Calculated properties

Formula  Space group  Case  Theory  Remark  Result
wurtzite GaN  P63mc  B on Ga's site next to F on N's site, charge +2, Cs symmetry, local vibrational mode: the 2nd highest of 9  PBEsol at r²SCAN's lattice  -  harm. freq. 926 cm⁻¹
gas-phase ion-pair formation e⁻ + Ge(NMe2)4 → Ge(NMe2)3⁺ + NMe2⁻ + e⁻  -  -  B2GP-PLYP-D3(BJ)//ωB97X-D3(BJ)  not checked against measurements  thermodynamic energy threshold E_thr at 0 K 8.21 eV
zinc-blende GeSi  F4̄3m, no. 216  Ni incorporated on the Si sublattice (NiSi)  r²SCAN  this charge state isn't settled  net atomic charge of Ni from Bader analysis, defect charge state 0 -0.17 e; net atomic charge of Ni from Bader analysis, defect charge state -2 -0.28 e
Si(100)-(2×1), with one OH and one H on each dimer, and every OH on the same side of the row  -  reaction OH* + BuSH → SBu* + H2O (BuSH = butanethiol), 1.18 nm² cell, gas at 10 Pa  transition-state theory on optB88-vdW//r²SCAN+rVV10  r2SCAN+rVV10 missed its lab check on sticking probabilities  E_a(from adsorbed state, 250 °C) in the Arrhenius rate law 1.09 eV; log10(k/s⁻¹) from the adsorbed state at 250 °C 1.4; lg(k_rev/s⁻¹), T = 250 °C 2.5; log10 of the reactive uptake coefficient at 250 °C -10.0
hydroxyl-terminated monoclinic HfO₂(1̄11) with 2.3 terminal and 2.3 bridged OH per nm²  -  band of the bend of OH bonded to two Hf (one mode per cell) at the reacting site after the step OH* + CF3COOH → O2CCF3* + H2O, 1.3 nm² cell  rev-vdW-DF2  not checked against measurements; the product may have lower forms  IR band intensity per simulation cell (electric field along the surface normal) 4.2 km/mol
the gas-phase dissociative ionization e⁻ + GeH(NMe2)2 → GeH(NMe2) + NMe2⁺ + 2 e⁻  -  -  ωB97M-V//ωB97X-D3(BJ)  not checked against measurements; a ground state's spin is unsure; the ion is taken intact, though it has a lower isomer  thermodynamic energy threshold E_thr at 0 K 10.02 eV
gas-phase dissociative electron attachment e⁻ + MgCpH → MgH + Cp⁻  -  -  PBE0-D3(BJ)//ωB97X-D3(BJ)  not checked against measurements  thermodynamic energy threshold E_thr at 0 K 1.80 eV
the gas-phase ion-pair formation e⁻ + CuCp(PMe3) → Cu(PMe3)⁺ + Cp⁻ + e⁻  -  -  PBE0-D3(BJ)//ωB97X-D3(BJ)  not checked against measurements  thermodynamic energy threshold E_thr at 0 K 6.95 eV
rutile germanium dioxide  -  H–As defect pair (Hᵢ–As(Ge)), charge 0  r²SCAN  such values missed their lab check  initial-state O 1s core-level shift (CLS, binding-energy scale) from pristine bulk for one atom in the shell 2.6 Å from the defect center, higher in value of the shell's 2 site classes 0.13 eV; defect-induced change in the 2p binding energy of one germanium atom 2.7 Å from the center of the defect (initial-state model, relative to the perfect crystal) 0.17 eV; defect-induced change in the 2p binding energy of one germanium atom 2.8 Å from the center of the defect (initial-state model, relative to the perfect crystal) 0.01 eV; initial-state O 1s BE shift vs. pristine bulk (one atom at 2.8 Å from the defect center, lower-valued of 2 distinct environments there) -0.17 eV; initial-state O 1s core-level shift (CLS, binding-energy scale) from pristine bulk for one atom in the shell 2.8 Å from the defect center, higher in value of the shell's 2 site classes 0.21 eV; defect-induced change in the 1s binding energy of one oxygen atom 3.1 Å from the center of the defect (initial-state model, relative to the perfect crystal) 0.22 eV
reaction of H₃PO₄ with GeF₃–OGe(OH)₃ (model compound for GeO₂) that cleaves the Ge–O linkage in aqueous solution  -  3 further explicit waters, etchant at 1 mol/L, associative path  ωB97M-V/SMD//B3LYP-D4  this method missed its lab check; no saddle was found, so a constrained structure stands in for it  electronic energy of TS1 (Ge–O bond formation and H transfer) relative to the separated reactants -54.6 kJ mol⁻¹
clean Si(001)-2×1  -  reaction S (adatom) + Si (top layer) → S (top layer) + Si (adatom) (an adatom's exchange into the top layer), 2.36 nm² cell  transition-state theory on HSE06-D3(BJ)//r²SCAN+rVV10  not checked against measurements; a bare dimer is flat rather than buckled in some state; its electronic state is in doubt  log₁₀ of the first-order rate constant for barrier crossing at 400 °C, in s⁻¹ -2.2; log₁₀ of the first-order rate constant for barrier crossing at 600 °C, in s⁻¹ 1.3; log₁₀ of the first-order rate constant for barrier crossing at 800 °C, in s⁻¹ 3.5; log₁₀ of the first-order rate constant for barrier crossing at 1000 °C, in s⁻¹ 5.0
the gas-phase dissociative ionization e⁻ + AlMe2(SMe) → AlMe(SMe) + CH3⁺ + 2 e⁻  -  -  ωB97M-V//ωB97X-D3(BJ)  not checked against measurements  thermodynamic energy threshold E_thr at 0 K 13.34 eV
a 5-atom In cluster on α-cristobalite SiO2(101) with 4.9 F per nm²  -  lowest form found, unreacted with the surface  r²SCAN+rVV10  this method missed its lab check  E_b/n relative to isolated adatoms (positive = attractive) 1.22 eV; energy cost of splitting off one atom as an isolated adatom 1.68 eV; average binding energy per atom of the supported cluster, free-atom reference (positive = bound) 1.51 eV
Al in place of one Sc atom 2.6 Å below the Al/Sc-terminated Al3Sc(111) surface  -  -  rev-vdW-DF2  this method missed its lab check on pure metals  substitution energy E_sub (Al on the Sc site, elemental solid reference states) 2.19 eV; E_segr from a like site at 4.9 Å depth to this site (negative if exothermic) -0.45 eV
stack of HfO₂ (monoclinic, (010) orientation) between TiN(001) electrodes with its oxygen content raised by 3.7 atoms/nm²  -  O atom (bonded to 1 Nb at 1.80 Å and 1 Ti at 1.97 Å with an angle of 122°; bonded to the added Nb; 1.9 Å into the monoclinic HfO2(010) from the electrode's outer plane) at Nb on Hf's site (2.9 Å into the monoclinic HfO2(010) from the electrode's outer plane) in a stack  LAK ΔSCF on r²SCAN geometries  atoms' shifts narrowly missed their lab check; one small model of the interface; the oxide's binding energies are probably too high  O 1s CEBE (zero at E_F, scale calibrated to one measured line) 530.49 eV
Re diffusion in fcc Ir (bulk)  -  -  RPBE  the same calculation in r2SCAN missed its lab check; not relaxed in its magnetic state  migration energy of the Re–vacancy pair on Ir sites 3.25 eV